crystal, space group, case, theory, remark, conduction band minimum below the vacuum level [eV], experiment
NaLiCl2, R-3m, "(11-20) surface, 9.4 Å film", HSE06@PBE, -, 1.5, -
Ti2InN3, #164, "(10-10) face, 5.3 Å film", DFT-PBEsol, -, 4.7, -
lithium tetrachlorogallate (LiGaCl4), #12, "2D sheet, 1 layer", HSE06@PBE, -, 4.1, -
Pb2CGe, #160, "(11-20) face, 4.0 Å film", DFT-PBEsol, -, 4.0, -
CdZnSe2, #156, "(11-20) face, 4.1 Å film", DFT-PBEsol, -, 3.6, -
chalcopyrite CuGaSe2, I-42d, "(110) surface, 7.9 Å film", vdW-DF2, -, 4.1, CuGaSe2 (I-42d): electron affinity = 4 eV
beta-Y2Si2O7, C2/m, "(110) surface, 5.4 Å film", PBE0@PBE, -, 1.7, -
Bi3SbS2Te4, Cm, "sheet, 2 layers", PBE0@PBE, doubtful, 4.0, -
clinoenstatite-type magnesium metagermanate, -, "(0 0 1) face, 7.6 Å film", PW91, -, 4.5, -
RbGaF4, -, "(100) slab, about 7 Å thick (on the ordered crystal's own axes), with H for the outermost F", HSE06@PBE, -, 0.8, -
CsCl-type thallium iodide, -, "(1 1 0) face, 11.9 Å film", DFT-PBEsol, -, 3.9, TlI (Cmcm): electron affinity = 3 eV (p-type)
cubic lithium iodide, -, "(1 1 0) face, 8.5 Å film", DFT-PBEsol, -, 2.1, LiI (Fm-3m): electron affinity = 1.4 eV
AlGaMgO4, #160, "(11-20) face, 6.3 Å film", DFT-PBEsol, -, 3.6, -
In6Te3SeS2, -, sheet, r²SCAN+D4, doubtful, 4.2, -
InAlPAs, #9, "(0 1 0) face, 4.1 Å film", HSE06@PBE, -, 3.4, -
Cs2TiCl4Br2, Imm2, "(110) surface, 18.0 Å film", DFT-PBE, -, 4.3, -